Computed values

Task: estimate the optB88-vdW//r2SCAN+rVV10 result for the reaction Mo(cht)(CO)2* + H2 → Mo(cht)(CO)(H2)* + CO on Si(100)-(2×1), with one H on each dimer atom, carrying the product of Mo(cht)(CO)3 → Mo(cht)(CO)2* + CO (surface cell area 1.18 nm²) (remark: not checked against measurements).
Answer: E(adsorbed products) − E(separated reactants) 1.19 eV, net reaction energy with reactants and products at infinite separation 1.41 eV and gaseous product desorption energy 0.22 eV

Q: What does RPBE//r2SCAN+rVV10 give for the reaction C12H28NSi* + H2 → SiMe2(nOct)(NMe2) + H* at a full inhibitor layer of (dimethylamino)dimethyl(octyl)silane (bound by SiMe2(nOct)(NMe2) → SiC12H28N* + ½ H2; 1.1 per nm²) on bare TiN(100) (1.78 nm² cell) (remark: r2SCAN+rVV10 missed its lab check on layers' densities and losses; the reference surface relaxed to a lower form)?
A: The E(adsorbed products) − E(separated reactants) is -0.11 eV, the net reaction energy with reactants and products at infinite separation is -1.41 eV and the gaseous product desorption energy is -1.30 eV.

Q: What does optB88-vdW//r2SCAN+rVV10 give for the reaction [C4H9S]* + InCp → C5H5* + [C4H9S]In (InCp = (cyclopentadienyl)indium) at a full inhibitor layer of butanethiol (bound by BuSH → C4H9S* + ½ H2; 5.9 per nm²), less one molecule per cell, on clean Mo(110) (surface cell area 1.54 nm²) (remark: not checked against measurements)?
A: The net reaction energy with reactants and products at infinite separation is 2.03 eV.

Task: estimate the HSE06-D3(BJ)//r2SCAN+rVV10 result for the reaction Mo(CO)6 → MoC6O6(NH2)* (in which the surface's Si-N bond parts, with what it took from the surface in brackets) on (101) surface of α-cristobalite SiO2 at a coverage of 4.9 NH2 nm⁻² (surface cell area 1.63 nm²) (remark: not checked against measurements; the slab has a lower form; the surface is metastable, as it has a lower form).
Answer: E(adsorbed products) − E(separated reactants) -0.53 eV

Task: estimate the RPBE//r2SCAN+rVV10 result for the reaction Ru(EtCp)(NC4H4) → Ru(NC4H4)* + EtCp* (Ru(EtCp)(NC4H4) = (ethylcyclopentadienyl)(pyrrolyl)ruthenium) on uncovered cubic TaN(100) in a distorted form (surface cell area 1.54 nm²) (remark: not checked against measurements; a structure isn't fully relaxed; its electronic state is in doubt; the ideal slab's distortion is peculiar to this cell).
Answer: annealed-surface reaction energy, separated reactants to adsorbed products 0.24 eV

Task: estimate the optB88-vdW//r2SCAN+rVV10 result for the reaction Hf(NMe2)4 → HfC8H24N4(H)* (in which the surface's O-H bond parts, with what it took from the surface in brackets; Hf(NMe2)4 = tetrakis(dimethylamido)hafnium) at a full inhibitor layer of benzotriazole (bound by benzotriazole + OH* → C6H4N3* + H2O; 4.2 per nm²) on OH-terminated amorphous HfO2 (6.7 OH nm⁻²) (surface cell area 1.19 nm²) (remark: not checked against measurements; a product has no bond to the surface, and might desorb; includes a rearrangement of the surface; one patch of a glass that a learned potential made; other bonds change too; the inhibitors move aside, over an unknown barrier).
Answer: E(adsorbed products) − E(separated reactants) -1.06 eV

Q: What does rev-vdW-DF2//r2SCAN+rVV10 give for the reaction C2H5S* → C2H5* + S* at a full inhibitor layer of diethyl disulfide (bound by Et2S2 → 2 C2H5S*; 2.7 per nm²) on bare Cu(111) (1.48 nm² cell) (remark: r2SCAN+rVV10 missed its lab check on layers' densities and losses; the products may lie far above their lowest places)?
A: The reaction energy to the adsorbed products is 0.40 eV.

Q: What does rev-vdW-DF2//r2SCAN+rVV10 give for the reaction HfCp(NMe2)3 → Hf(C5H5)(NMe2)2* + NMe2* (HfCp(NMe2)3 = (cyclopentadienyl)tris(dimethylamido)hafnium) on (0001) surface of ruthenium with all fcc hollow sites occupied by hydrogen atoms (surface cell area 1.01 nm²) (remark: not checked against measurements)?
A: The E(adsorbed products) − E(separated reactants) is 0.06 eV.